Calculated properties

Task: estimate the GGA-PBEsol result for a foreign Ag atom on the (111) crystal face of Cu (copper) (No. 225) (top-layer Ag_Cu substitution at the foot of the A step, unreconstructed (557) vicinal with 12.4 Å wide terraces, 1 Ag per 7.6 Å of step).
Answer: vertical distance above the unrelaxed step edge -1.81 Å, in-plane offset Δx from the unrelaxed step edge in the step-down direction 1.55 Å and shortest silver-copper distance 2.54 Å

Task: estimate the detailed balance with unit sticking on optB88-vdW//rev-vdW-DF2 result for HF adsorbed on Al/Ir-terminated IrAl(110) (remark: the same calculation in rev-vdW-DF2 missed its lab check on binding energies).
Answer: log10 of the rate constant for desorption in s⁻¹ at 200 °C 11.7, log10 of the rate constant for desorption in s⁻¹ at 300 °C 12.2 and log10 of the rate constant for desorption in s⁻¹ at 400 °C 12.5

Q: What does rev-vdW-DF2 give for CHCCHCCHCHO* → CHCCHCCHCO* + H* on Ru(0001)?
A: The TS C···H distance (bond cleavage) is 1.50 Å, the imaginary frequency of the transition state (magnitude, rigid slab) is 673 cm-1, the net Bader charge of the adsorbate at the transition state is -1.37 e and the ΔE_ZPE‡ for the forward reaction is -0.09 eV.

Q: What does ωB97M-V/C-PCM//B3LYP-D4 give for the aqueous cleavage of the Si-Si bond of SiH2(OH)-SiH2BH3⁻ (a cluster model of boron-doped silicon) by HF (3 extra explicit H2O, [etchant] = 1 M, associative pathway) (remark: this method missed its lab check)?
A: The free energy of activation ΔG_act (25 °C, max. rise from reactants or any prior minimum) is 140.2 kJ mol⁻¹ and the log10(k_Eyring/s⁻¹) per bond at 25 °C with 1 mol/L etchant is -11.8.

Task: estimate the a collision-limit estimate on ωB97M(2)//PBE0-D3(BJ) result for the gas-phase reaction V(OEt)4 → V(OEt)3 + OEt (remark: not checked against measurements).
Answer: log₁₀ of the upper-bound high-pressure-limit rate coefficient in s⁻¹ at 200 °C -18.8, log₁₀ of the upper-bound high-pressure-limit rate coefficient in s⁻¹ at 300 °C -11.9 and log₁₀ of the upper-bound high-pressure-limit rate coefficient in s⁻¹ at 400 °C -7.0

Task: estimate the HISS result for a near-interface Si dangling bond with two O and one Si back-bonds at SiO₂ on Si(111) (1.4 Å into the amorphous SiO2 from interface 1, total charge 0, reaction: Si• + NH3 → Si-NH2 + H) (remark: one path at one site in one model; the released atom ends up bonded, not free; an end point may not be fully relaxed; the path dips below its end; not checked against measurements).
Answer: reaction energy (negative = exothermic) -0.91 eV

Task: estimate the RPBE on rescaled r2SCAN geometries result for a free-standing 0.76 nm thick (100) film of Rh (Fm-3m) (4 atomic layers, with 6.9 F atoms/nm² adsorbed in an ordered layer on the top face) (remark: not checked against measurements).
Answer: [E(slab + n F) − E(slab) − (n/2) E(F₂)]/n without ZPE -2.58 eV

Q: What does PBEsol (partly with r2SCAN force constants) + T-matrix and Boltzmann transport give for Cd on In's site in zinc-blende InP (F-43m) (charge -1, no free-carrier scattering, 1e20 defects/cm³) (remark: the same calculation in r2SCAN missed its lab check on dopants that give free carriers; the defect's scattering is probably a little low)?
A: The average phonon-defect scattering rate at 0.5 THz due to force-constant changes only is 0.0077 ns⁻¹, the average phonon-defect scattering rate at 1 THz due to force-constant changes only is 0.24 ns⁻¹, the average phonon-defect scattering rate at 1.5 THz due to force-constant changes only is 7.1 ns⁻¹, the average phonon-defect scattering rate at 2 THz due to force-constant changes only is 18 ns⁻¹ and the average phonon-defect scattering rate at 3 THz due to force-constant changes only is 1.1 ns⁻¹.

Q: What does HSE06 + transition-state theory with r2SCAN prefactors give for H_i in a-In-Ga-Zn-O (In:Ga:Zn = 3:2:1) (S5 (174-atom structural model)) (remark: a learned potential made the glass; the activation energy is too high, to judge by measurements)?
A: The base-10 logarithm of the defect diffusivity in cm²/s at 100 °C in the +1 charge state is -14.8, the base-10 logarithm of the defect diffusivity in cm²/s at 200 °C in the +1 charge state is -12.0, the base-10 logarithm of the defect diffusivity in cm²/s at 300 °C in the +1 charge state is -10.3 and the base-10 logarithm of the defect diffusivity in cm²/s at 400 °C in the +1 charge state is -9.2.

Task: estimate the LAK on r2SCAN geometries result for a Zn atom (bonded to 4 O at 1.92 to 2.07 Å) in InGaZnO₄ with an amorphous structure (defect-free, melt-quenched sample 3) (remark: such values missed their lab check; a learned potential made the glass).
Answer: C_Q(⁶⁷Zn) -14.6 MHz

Q: What does RPBE give for an Ta(110) substrate with a pseudomorphic Cu coating (remark: the same calculation in r2SCAN+rVV10 missed its lab check on wetting)?
A: The per-atom energy of deposited monolayer 1 relative to the unstrained bulk metal (negative if the film wets the substrate) is -0.28 eV, the ΔEf (ML 2) per atom vs. unstrained bulk metal is 0.12 eV, the ΔEf (ML 3) per atom vs. unstrained bulk metal is 0.32 eV, the change in surface energy on adding the first monolayer, relative to the bulk metal is -0.57 J/m2, the Eb(1 ML) = (E_slab + N E_atom − EML/slab)/N is 3.32 eV and the burial energy per atom of the first monolayer, below the substrate's top layer is 1.03 eV.

Task: estimate the RPBE//rev-vdW-DF2 result for SiH₃OC(CH₃)(CHC(CH₃)(O)) on Pt(111) (remark: the same calculation in rev-vdW-DF2 missed its lab check; a lower, chelated state may have been missed).
Answer: Ead (negative = bound) 0.70 eV and formation energy referenced to gas-phase CH₄, H₂O, SiH₄ and H₂ 6.91 eV

Q: What does r2SCAN on r2SCAN+rVV10 geometries give for an Al atom (bonded to O and 2 C, and to 2 O of the surface) of intact adsorbed AlMe2(OiPr) on OH-terminated m-HfO₂(-111) (terminal OH: 2.3 nm⁻², bridging OH: 2.3 nm⁻²) (coverage = 0.76/nm2)?
A: The ground-state q_Bader(Al) is 2.42 e, the Bader charge on core-ionised Al, counting the hole's positive charge is 2.64 e and the increase in the adsorbate's Bader electron population with the core hole (an overestimate of the charge transfer) is 0.27.

Q: What does r²SCAN give for β-magnesium silver antimonide?
A: The a-axis lattice constant is 4.395 Å and the c-axis length is 6.895 Å.

Q: What does scalar-relativistic r2SCAN give for an isolated system of one neutral chlorine atom and one neutral tin atom (lowest unrestricted SCF solution located)?
A: The number of unpaired electrons (nα − nβ) at r = 0.25 Å is 1, the number of unpaired electrons (nα − nβ) at r = 0.3 Å is 1, the number of unpaired electrons (nα − nβ) at r = 0.35 Å is 1, the number of unpaired electrons (nα − nβ) at r = 0.4 Å is 1, the number of unpaired electrons (nα − nβ) at r = 0.45 Å is 3 and the number of unpaired electrons (nα − nβ) at r = 0.5 Å is 3.

Task: estimate the ωB97M-V/C-PCM//B3LYP-D4 result for Ge–H bond oxidation in GeH(GeH₃)₂-H (germanium cluster model) by aqueous H₂O₂ (one-step oxidation, [etchant] = 1 M, 2 extra explicit H2O) (remark: this method missed its lab check; B3LYP-D4 and ωB97M-V disagree, so the saddle may be misplaced; probably too high, as this functional overestimates saddles with a long O-O bond; ωB97M-V's barriers for Ge and SiGe are far above those from measured etch rates).
Answer: free energy of activation ΔG_act (25 °C, max. rise from reactants or any prior minimum) 168.3 kJ mol⁻¹ and log10(k_Eyring/s⁻¹) per bond at 25 °C with 1 mol/L etchant -16.7

Q: What does r2SCAN+rVV10 give for the etch step (*Si)Ge(OH)3 + H2O(g) → *SiH + Ge(OH)4(g) (H2O breaking the last Ge-Si back bond) on Si(111) covered by 1 ML H (one per top Si atom) (simulation cell with a 1.15 nm² cross-section parallel to the surface) (remark: this method missed its lab check on barriers)?
A: The intrinsic activation energy (relative to the adsorbed reactant) is 1.92 eV, the apparent activation barrier relative to the separated reactants is 1.42 eV and the reverse activation energy from the adsorbed products is 1.46 eV.

Task: estimate the r2SCAN+rVV10//rev-vdW-DF2 result for the reaction OH* → H* + O* on Ir(111) (remark: not checked against measurements).
Answer: surface reaction energy ΔE, each adsorbate in its own cell -0.29 eV

Q: What does ωB97M-V/C-PCM//B3LYP-D4 give for Si nitride Si-N bond cleavage by F⁻ (Si(NHSiH₃)(OH)₂-NHSiH₃ cluster, water as solvent) (3 extra explicit H2O, [etchant] = 1 M, associative pathway) (remark: this method missed its lab check)?
A: The G_rel of the reactant complex (RC) at 25 °C, with the infinitely separated reactants set to zero is 16.9 kJ mol⁻¹, the ΔG‡(TS1) vs. separated reactants (Si–F formation, 25 °C) is 46.5 kJ mol⁻¹, the Gibbs free energy at 25 °C of adduct intermediate Int1 referenced to the infinitely separated reactants is 27.4 kJ mol⁻¹, the ΔG(IM2) relative to isolated reactants (adduct, T = 25 °C) is 55.3 kJ mol⁻¹, the Gibbs free energy change from the isolated reactants to the third transition state (coupled Si-N cleavage and H transfer) at 25 °C is 67.5 kJ mol⁻¹ and the free energy of the product complex with respect to the isolated reactants at 25 °C is 0.9 kJ mol⁻¹.

Q: What does CCSD(T)//ωB97X-D3(BJ) give for the gas-phase dissociative electron attachment e⁻ + ZnMe(SMe) → Zn(SMe) + CH3⁻ (remark: not checked against measurements)?
A: The reaction threshold energy from thermochemistry at 0 K is 3.14 eV.

Task: estimate the r2SCAN-D4//ωB97X-D3(BJ) result for the gas-phase dissociative electron attachment e⁻ + Co(CO)(NO)(NCMe) → Co(NO)(NCMe)⁻ + CO (NCMe: acetonitrile) (remark: not checked against measurements).
Answer: reaction threshold energy from thermochemistry at 0 K 0.66 eV

Task: estimate the rev-vdW-DF2 result for the Co(CO)/CoSi(100) adsorption system (Co/Si-terminated, precovered with 12.8 Si atoms nm⁻²) (1.17 nm² of surface per periodic cell).
Answer: net adsorbate charge (Bader partitioning of the electron density) -0.48 e, adsorption-induced work function shift Δφ 0.20 eV and largest harmonic frequency of the adsorbed species 1969 cm-1

Task: estimate the TASK on r2SCAN geometries result for R3m InGaZnO₄ with 11.1% of the Zn atoms replaced by Ca (1.4×10²¹ cm⁻³) (host crystal with unmixed Ga and Zn layers at its undoped r2SCAN lattice constants, regularly spaced neutral dopants, without spin-orbit effects) (remark: not checked against measurements).
Answer: energy shift of the top of the valence band on doping, with the cores of the host atoms lined up -0.082 eV, VBM spectral weight 89 %, Ca-projected weight of the valence-band edge 0.6 %, host-core-aligned shift of the conduction band minimum (CBM) with doping 0.082 eV, spectral weight PKm(k) of the conduction band edge state 97 % and Ca contribution to the conduction band minimum 0.3 %

Task: estimate the TASK on r2SCAN geometries result for Sb-doped ZnO (P63mc, 6.25% of Zn sites substituted, 2.6×10²¹ cm⁻³) (periodic array of neutral dopants, at the undoped r2SCAN lattice, site symmetry 1, no spin-orbit coupling) (remark: not checked against measurements; another form is close in energy, and other methods may prefer it; its carriers are neither clearly free nor bound).
Answer: calculated VBM-referenced mean energy of the in-gap impurity band (IB) 0.29 eV, calculated bottom of the impurity band in the band gap, measured from the valence band maximum 0.04 eV, calculated top of the impurity band in the band gap, measured from the valence band maximum 0.47 eV, electron occupancy of the impurity band in the bandgap 100 %, dopant (Sb) contribution to the in-gap defect band 20 % and contribution from the neighbours of Sb to the impurity band in the band gap 56 %

Task: estimate the HSE result for a C interstitial defect (Cᵢ) in Ge (germanium) (remark: a lower state may be missing; this method missed its lab check).
Answer: max. stable charge state q 1 e and lowest stable charge state q -1 e

Task: estimate the transition-state theory on r2SCAN+rVV10 result for butylsilane adsorbed on bare W(110) (1.13 nm² cell, gas at 10 Pa).
Answer: log10 of the equilibrium fractional coverage by the intact molecule at 250 °C, ignoring reactions 0.0

Task: estimate the PBEsol + a Boltzmann-Landauer line model result for a polycrystalline MnP-type NiSi interconnect line with no liner (trench AR 2, 295 K, non-specular walls, grains one line-width long) (remark: not checked against measurements; some of the line model's inputs missed their lab checks; the grain boundaries' resistance may not be converged; the grain boundaries' resistance may depend on the cell).
Answer: R_line per unit length at trench CD = 8 nm 3600 Ω/μm, R_line per unit length at trench CD = 10 nm 1930 Ω/μm, R_line per unit length at trench CD = 15 nm 633 Ω/μm, R_line per unit length at trench CD = 20 nm 293 Ω/μm and R_line per unit length at trench CD = 50 nm 28.9 Ω/μm

Task: estimate the PBE0-D3(BJ)//ωB97X-D3(BJ) result for the loss of F⁻ from AgF₂ on gas-phase electron attachment to leave neutral AgF (remark: not checked against measurements).
Answer: reaction threshold energy from thermochemistry at 0 K -1.17 eV

Q: What does a mean-field microkinetic model on RPBE//rev-vdW-DF2 (worse than guessing on published processes) give for thermal ALD of PtSi on Si-terminated PtSi(011) (axes b < a < c) from Pt(CH3)3Cp, then SiH4 (doses: 10 Pa for 2 s then 100 Pa for 10 s, with 5 s purges) (remark: this model missed its lab check; the model has no sink for the precursor's carbon, so any that stays limits growth; saturation is unsure, as dense layers rebuild the surface; no growth of PtSi; that may be false, as this functional puts deposition too far uphill)?
A: The net growth per cycle of platinum at a deposition temperature of 400 °C is 0.00 atoms/nm² and the net growth per cycle of silicon at a deposition temperature of 400 °C is 0.00 atoms/nm².

Q: What does optB88-vdW//rev-vdW-DF2 give for cyclo[C(CH2CH3)CH2CH2CHCHCH] adsorbed on Mo(321) (remark: the same calculation in rev-vdW-DF2 missed its lab check on binding energies)?
A: The harmonic-oscillator adsorption free energy at 10 Pa, 200 °C is -1.47 eV, the harmonic-oscillator adsorption free energy at 10 Pa, 300 °C is -1.17 eV and the harmonic-oscillator adsorption free energy at 10 Pa, 400 °C is -0.87 eV.

Q: What does r²SCAN give for a C dangling bond (backed by three Si, a C adatom over a second-layer C) near the interface of nitrided SiO2 on the polar faces of 4H-SiC (0.5 Å into the amorphous SiO2 from interface 1, the Si face, (0001), of 4H-SiC against nitrided SiO2, total charge +1, reaction: C-H + H in a bond of the channel → bare C + H2) (remark: one path at one site in one model; the bonds that change differ from those named; an end point may not be fully relaxed; more than one step, with one saddle converged; the path dips below its end; the same calculation in HSE06 missed its lab check)?
A: The Ea,rev is 1.27 eV.

Task: estimate the RPBE//rev-vdW-DF2 result for the Langmuir–Hinshelwood reaction between Si₃H₈* and Br* giving SiH₃SiH₂SiH₂* and HBr* on Si-terminated TiSi(210) (axis convention b < c < a) (remark: an adsorbate has partly split; a lower path, on which other bonds change too, may exist).
Answer: reaction barrier referenced to the separately adsorbed reactants 1.61 eV